First-principles data

1. MgGa2GeN4 (space group Pmn21): r²SCAN+rVV10 calculated density 5.27 g cm⁻³, E_hull (compound itself excluded from the hull) 4 meV atom⁻¹, E_coh 4.62 eV/atom
2. Mg3CdSb4 (space group P21), temperature: 300, bands: hse06, carriers: electrons, doping: 19: AMSET without the carriers' screening of phonons (r²SCAN's bands fitted to HSE06's, without spin-orbit coupling) thermoelectric power from AMSET for 10¹⁹ electrons/cm³ at 300 K -284 uV/K, n-type PF_max at 300 K calculated with AMSET 37.2 μW/(cm K²), (S²σ)_max along the best-performing axis (n-type, T = 300 K, AMSET) 48.1 μW/(cm K²), AMSET peak σS² along the most favourable axis divided by σS² along the least favourable axis at equal n-type doping and 300 K 2.1, peak n-type ZT at 300 K with an assumed lattice thermal conductivity 0.63
3. BeN2W(0001) surface (space group P6_3mc): r²SCAN+rVV10 (remark: may be polar) surface energy σ 2.67 J m⁻²
4. La2Nb2O12SrW (space group I4_1/a): DFT-r2SCAN phonon mean free path at which the normalized cumulative κL reaches 0.5 (BTE with r2SCAN, T = 600 K) 6.5 nm, isotopically pure average lattice thermal conductivity at 600 K (r2SCAN, BTE) 1.62 W/(m K), 4-phonon to total scattering rate ratio for heat-carrying modes (phonon BTE, r2SCAN, 600 K) 10.2 %
5. Ba3LaPb6Tl2 (space group P-3m1): vdW-DF-cx calculated density 8.84 g cm⁻³, E_hull (compound itself excluded from the hull) 58 meV atom⁻¹, density of states at the Fermi level 0.312 per eV per atom
6. OPb3Sr (space group P4/nmm): a learned potential, harmonic, on a structure that the potential relaxed and DFT didn't MLIP-predicted lowest ω_opt(Γ) (< 0 if imaginary) -4 cm⁻¹, maximum phonon frequency at Γ from a machine-learned interatomic potential (no NAC) 331 cm⁻¹, lowest cell-doubling zone-boundary phonon frequency (MLIP, imaginary modes shown as negative) -20 cm⁻¹, most negative phonon frequency (MLIP, 0 if no imaginary modes) -20 cm⁻¹, maximum phonon frequency (machine-learning potential) 455 cm⁻¹
7. Al2HfS4 (space group P3m1): r²SCAN+rVV10 magnetic moment per atom 0.00 μ_B/atom
8. Mg4Pb3Tl (space group Im-3m): DFT-r2SCAN magnetic moment per atom 0.00 μ_B/atom